A neutral vanadium-site vacancy (v_V) in CaV₂Ga₄ (space group I4/mmm, tetragonal) (28-atom cell) was studied in r2SCAN meta-GGA (remark: doubtful: the cells may be in different spin or electronic states, so their differences needn't come from the stated change), where its N(E) within ~0.4 eV of E_F equals 0.331 states/eV per atom, its spin polarization P close to the Fermi level equals -3.28 %, its net spin magnetisation per cell equals 3.793 μ_B and its largest local magnetic moment (spin contribution) equals 2.288 μ_B. Within r2SCAN+D4, a neutral N vacancy (next to 1 Al and 3 Ga) in Ga2AlN2P (space group P63mc) (36-atom cell) is found to have a N(E) within ~0.4 eV of E_F of 0.116 states/eV per atom. Ni substituting for Cu in PuCu2Si2 (space group I4/mmm) (1 in 10) was studied in GGA-PBEsol (remark: not the ground state), where its N(E) within ~0.4 eV of E_F equals 1.415 states/eV per atom, its spin polarization P close to the Fermi level equals 78.25 %, its net spin magnetisation per cell equals 25.25 μ_B and its largest local magnetic moment (spin contribution) equals 4.747 μ_B. Within GGA-PBEsol, a silicon-for-arsenic substitution (Si_As) in ordered YAs₀.₂₅Sb₀.₇₅ (space group Cmmm, orthorhombic) (1 in 4) is found to have a N(E) within ~0.4 eV of E_F of 0.223 states/eV per atom. A neutral In-on-Y antisite (8-fold site) in Y3ScIn4 (space group P4/mmm) (32-atom cell) was studied in GGA-PBEsol, where its N(E) within ~0.4 eV of E_F equals 0.667 states/eV per atom. Zr₃HfTi₂Ge₂P (space group Amm2, orthorhombic) was studied in LAK, where its N(E) within ~0.4 eV of E_F equals 0.385 states/eV per atom. Within r2SCAN meta-GGA, Fe₅Co₆Al (space group C2/m, monoclinic) is found to have a N(E) within ~0.4 eV of E_F of 0.279 states/eV per atom, a spin polarization P close to the Fermi level of 2.11 % and a largest local magnetic moment (spin contribution) of 3.103 μ_B. Within HSE06 hybrid DFT, Pt substituting for Ru in filled skutterudite LaRu4As12 (space group Im-3) (1 in 8) is found to have a N(E) within ~0.4 eV of E_F of 0.072 states/eV per atom. Within TM, Ti₃Pd₅ (space group P4/mmm, tetragonal) is found to have a N(E) within ~0.4 eV of E_F of 0.759 states/eV per atom. A neutral Ta vacancy (site 6 of 7) in Ta7NbN4 (space group P3m1) (48-atom cell) was studied in BEEF-vdW, where its N(E) within ~0.4 eV of E_F equals 0.435 states/eV per atom. TaMnB4 (space group P6/mmm) was studied in HSEsol, where its N(E) within ~0.4 eV of E_F equals 0.217 states/eV per atom and its largest local magnetic moment (spin contribution) equals 3.457 μ_B. A neutral molybdenum-site vacancy (V_Mo) (next to 8 Nb) in Nb₄Mo₅ (space group P3̄m1, trigonal) (36-atom cell) was studied in r2SCAN+SOC, where its N(E) within ~0.4 eV of E_F equals 0.602 states/eV per atom.